Computed values

At the ωB97M-V//r2SCAN+rVV10 level, the etch step (*O)(*Si)(*SiH)SiH + HCl(g) → (*O)(*Si)SiHCl + *SiH2 (HCl breaking the Si-Si dimer bond; O inserted in one of its back bonds) on Si(100) 2×1 with both atoms of every dimer bearing one H (A = 1.18 nm² per surface cell) (remark: not checked against measurements) shows an adsorption energy of the reactant in the initial state, negative when bound of -0.29 eV and a reaction energy with the separated reactants as the zero of energy of -1.38 eV.

According to r2SCAN+rVV10, the reaction N-SiH(NMe2)2* + H → N-SiH(NMe2)(NMeCH2)* + H2 (hydrogen abstraction by a radical; following N-H* + SiH(NMe2)3 → N-SiH(NMe2)2* + HNMe2; the grafted Si is bonded to one NH of the surface) on (0001) surface of β-Si3N4 covered by 6.0 NH2 and 6.0 NH per nm² (lateral cell area of 1.50 nm²) (remark: not checked against measurements) has a ΔE_ads before reaction (negative if bound) of -0.11 eV, an energy of the separated products relative to the separated reactants of -0.61 eV, a reaction energy to the adsorbed product state, referenced to the separated reactants, before desorption of -0.65 eV and a desorption energy of the gaseous product of 0.03 eV.

At the r2SCAN+rVV10 level, the reaction SiH2Cl2(g) → SiHCl2* + H* (dissociative adsorption; SiHCl2 goes to the C atom and H to the Si atom) at an atom of a step's edge and a top atom bonded to it (bare Si and bare C) on otherwise H-terminated 4H-SiC(000-1) with bilayer steps (lateral cell area of 2.62 nm²) (remark: not checked against measurements) shows a ΔE_ads before reaction (negative if bound) of -0.46 eV and a reaction energy with the separated reactants as the zero of energy, to the product of -3.30 eV.

At the rev-vdW-DF2//r2SCAN+rVV10 level, the reaction O-H* + HfCl4 → O-HfCl3* + HCl (first ligand exchange) on α-cristobalite SiO2(101) with 2.4 OSiMe3 and 2.4 OH per nm² (1.63 nm² cell) (remark: not checked against measurements) shows a ΔE_ads before reaction (negative if bound) of -0.73 eV, an energy of the separated products relative to the separated reactants of -0.02 eV, a reaction energy to the adsorbed product state, referenced to the separated reactants, before desorption of -0.38 eV and a desorption energy of the gaseous product of 0.36 eV.

According to rev-vdW-DF2//r2SCAN+rVV10, the ligand transfer F* + HI → I* + HF, which hands I to a top Zr atom (originally bonded to 6 F) on (100) face of β-ZrF4 (A = 1.54 nm² per surface cell) (remark: not checked against measurements) has an adsorption energy of the reactant in the initial state, negative when bound of -0.43 eV, a ΔE (separated reactants → separated products) of 0.41 eV, a reaction energy to the adsorbed products, referenced to the separated reactants, excluding desorption of 0.04 eV and a product desorption energy of 0.37 eV.

According to ωB97M-V//r2SCAN+rVV10 with a CCSD(T) cluster correction, the reaction AsH3(g) → AsH2* + H* (dissociative adsorption; AsH2 goes to the Si atom and H to the Ge atom) at the two atoms of one dimer (bare Si and bare Ge) on otherwise H-covered Si(001)-2×1 (2.36 nm² cell) (remark: not checked against measurements) has a ΔE_ads before reaction (negative if bound) of -0.88 eV and a reaction energy with the separated reactants as the zero of energy, to the product of -2.32 eV.

According to RPBE//r2SCAN+rVV10, the etch step *Ni + *OH + HCl(g) → *Ni-Cl + H2O(g) (HCl turning OH into H2O; once the site has reacted with 1 HCl) on bare (100) facet of NiO (A = 1.38 nm² per surface cell) (remark: not checked against measurements; no Hubbard U) has an adsorption energy of the reactant in the initial state, negative when bound of -0.01 eV, a ΔE (separated reactants → separated products) of -0.23 eV, a reaction energy to the adsorbed products, referenced to the separated reactants, excluding desorption of 0.17 eV and a product desorption energy of -0.40 eV.

At the RPBE//r2SCAN+rVV10 level, the reaction O-W(NtBu)2(NMe2)* + H2O → O-W(NtBu)2(OH)* + HNMe2 (co-reactant's ligand exchange; following O-H* + W(NtBu)2(NMe2)2 → O-W(NtBu)2(NMe2)* + HNMe2; the grafted W is bonded to one O and one OH of the surface) on amorphous InGaZnO4 surface bearing 6.9 OH groups per nm² (lateral cell area of 1.16 nm²) (remark: not checked against measurements; one patch of a glass that a learned potential made) shows a ΔE_ads before reaction (negative if bound) of -0.30 eV, an energy of the separated products relative to the separated reactants of -0.38 eV, a reaction energy at the most stable site found, from separated reactants to separated products of -0.90 eV, a reaction energy to the adsorbed product state, referenced to the separated reactants, before desorption of 0.15 eV and a desorption energy of the gaseous product of -0.53 eV.

According to ωB97M-V//r2SCAN+rVV10, the reaction O-H* + Hf(NEtMe)4 → O-Hf(NEtMe)3* + HNEtMe (first ligand exchange) on hydroxylated monoclinic HfO2(001) with 7.6×10¹⁴ cm⁻² bridging OH groups (lateral cell area of 1.06 nm²) (remark: not checked against measurements; crowded by its periodic images) has a ΔE_ads before reaction (negative if bound) of -2.67 eV.

According to r2SCAN+rVV10, the reaction O-H* + Hf(NMe2)4 → O-Hf(NMe2)3* + HNMe2 (first ligand exchange) on AlN(10-10), with one OH on each top Al and one H on each top N (0.93 nm² cell) (remark: not checked against measurements) has a ΔE_ads before reaction (negative if bound) of -1.39 eV, an energy of the separated products relative to the separated reactants of -1.55 eV, a reaction energy at the most stable site found, from separated reactants to separated products of -1.82 eV, a reaction energy to the adsorbed product state, referenced to the separated reactants, before desorption of -2.73 eV and a desorption energy of the gaseous product of 1.18 eV.

At the rev-vdW-DF2//r2SCAN+rVV10 level, the reaction NH3(g) + C2H5* → NH2* + C2H6(g) (exchange with a surface group; the molecule's H atom bonds to the surface group's C atom, and the rest of the molecule stays on the surface) at a surface Ga atom on otherwise bare GaN(11-20) (H adsorbed on a neighbouring N atom, 1.14 nm² slab cell) (remark: not checked against measurements) shows a ΔE_ads before reaction (negative if bound) of -1.31 eV, an energy of the separated products relative to the separated reactants of -0.51 eV, a reaction energy to the adsorbed product state, referenced to the separated reactants, before desorption of -0.80 eV and a desorption energy of the gaseous product of 0.29 eV.

At the HSE06-D3(BJ)//r2SCAN+rVV10 level, the reaction AsH3(g) → AsH2* + H* (dissociative adsorption; AsH2 goes to the Ga atom and H to the As atom) at two bonded surface atoms (bare Ga and bare As) on GaAs(110) surface without adsorbates (lateral cell area of 1.35 nm²) (remark: not checked against measurements) shows a ΔE_ads before reaction (negative if bound) of -0.84 eV and a reaction energy with the separated reactants as the zero of energy, to the product of -0.91 eV.

At the r2SCAN+rVV10 level, the reaction MoCl5 → MoCl4* + Cl* (dissociative adsorption) on pristine W(110) surface (lateral cell area of 1.13 nm²) (remark: not checked against measurements) shows a ΔE_ads before reaction (negative if bound) of -6.79 eV, a reaction energy with the separated reactants as the zero of energy, to the product of -7.04 eV and a reaction energy ΔE, separated reactants → product, at the most favorable site found of -7.80 eV.

According to RPBE//r2SCAN+rVV10, the ligand transfer F* + SiCl4 → Cl* + SiFCl3, which hands Cl to a top Zn atom (originally bonded to 4 F and 1 O; already with 1 Cl in place of as many F) on fluorinated wurtzite ZnO (10-10) surface with an F coverage of 11.9 nm⁻² (A = 1.34 nm² per surface cell) (remark: not checked against measurements; the surface is metastable, as it has a lower form) has an adsorption energy of the reactant in the initial state, negative when bound of 0.46 eV, a ΔE (separated reactants → separated products) of -0.77 eV, a reaction energy to the adsorbed products, referenced to the separated reactants, excluding desorption of -0.35 eV and a product desorption energy of -0.41 eV.

At the r2SCAN+rVV10 level, the reaction O-H* + Ti(NMe2)4 → O-Ti(NMe2)3* + HNMe2 (first ligand exchange) on hydroxylated monoclinic ZrO2(-111) with 4.5×10¹⁴ cm⁻² bridging OH groups (lateral cell area of 1.33 nm²) (remark: not checked against measurements) shows a ΔE_ads before reaction (negative if bound) of -1.74 eV, an energy of the separated products relative to the separated reactants of -1.61 eV, a reaction energy at the most stable site found, from separated reactants to separated products of -2.95 eV, a reaction energy to the adsorbed product state, referenced to the separated reactants, before desorption of -1.78 eV and a desorption energy of the gaseous product of 0.17 eV.

According to r2SCAN+rVV10, the reaction H(g) + Cl* → HCl(g) (abstraction by a radical) at a surface Ge atom on Cl-covered Ge(001)-2×1 (2.56 nm² cell) (remark: not checked against measurements) has a ΔE_ads before reaction (negative if bound) of -0.07 eV, an energy of the separated products relative to the separated reactants of -0.93 eV, a reaction energy to the adsorbed product state, referenced to the separated reactants, before desorption of -1.16 eV and a desorption energy of the gaseous product of 0.24 eV.

At the rev-vdW-DF2//r2SCAN+rVV10 level, the etch step (*NH)2(*O)Si(OH) + HF(g) → (*NH)(*O)SiF(OH) + *NH2 (HF breaking the Si-N back bond) on amorphous Si2N2O with 1.7 × 10¹⁴ NH2/cm², 3.4 × 10¹⁴ OH/cm² and 3.4 × 10¹⁴ NH/cm² (cleavage of the 1.73 Å bond of the Si initially coordinated by O at 1.62 and 1.66 Å and N at 1.70 and 1.73 Å, cell area 1.18 nm²) (remark: not checked against measurements; one patch of a glass that a learned potential made; one site of one small amorphous model; the surface is metastable, as it has a lower form) shows an energy of adsorption before reaction (negative = favourable) of -0.82 eV and a ΔE_rxn (separated reactants → product, best site found) of -1.09 eV.

At the rev-vdW-DF2//r2SCAN+rVV10 level, the reaction O-H* + Sn(tBu)(NMe2)3 → O-Sn(tBu)(NMe2)2* + HNMe2 (first ligand exchange) on (010)-oriented β-Ga2O3 with a hydroxylated surface, 5.8 terminal and 5.8 bridge-bonded OH per nm² (lateral cell area of 1.37 nm²) (remark: not checked against measurements) shows a ΔE_ads before reaction (negative if bound) of -1.25 eV and a reaction energy at the most stable site found, from separated reactants to separated products of -1.32 eV.

At the HSE06-D3(BJ)//r2SCAN+rVV10 level, the reaction PH3(g) → PH2* + H* (dissociative adsorption; PH2 goes to the Ga atom and H to the P atom) at the two atoms of one dimer (bare Ga and bare P) on clean mixed-dimer GaP(001)-(2×4) surface (lateral cell area of 2.36 nm²) (remark: not checked against measurements) shows a ΔE_ads before reaction (negative if bound) of -0.77 eV and a reaction energy with the separated reactants as the zero of energy, to the product of -1.04 eV.

At the ωB97M-V//r2SCAN+rVV10 level, the reaction GaCH3(g) + H* → GaH(CH3)* (insertion in a surface bond) at a surface P atom on H-terminated In0.5Ga0.5P(001)-(2×2) (one H per dimer, 1.28 nm² cell) (remark: not checked against measurements; one random arrangement of the alloy) shows a ΔE_ads before reaction (negative if bound) of -0.54 eV and a reaction energy with the separated reactants as the zero of energy, to the product of -1.35 eV.

According to r2SCAN+rVV10, the reaction SiMe3(NMe2) → SiMe3* + NMe2* (dissociative adsorption) on uncovered InP(110) surface (lateral cell area of 1.47 nm²) (remark: not checked against measurements) has a ΔE_ads before reaction (negative if bound) of -1.17 eV and a reaction energy with the separated reactants as the zero of energy, to the product of -0.57 eV.

According to r2SCAN+rVV10, the reaction H2 → H* + H* (dissociative adsorption) on adsorbate-free α-Al2O3(0001) surface (lateral cell area of 1.37 nm²) (remark: not checked against measurements) has a ΔE_ads before reaction (negative if bound) of -0.23 eV and a reaction energy with the separated reactants as the zero of energy, to the product of -0.49 eV.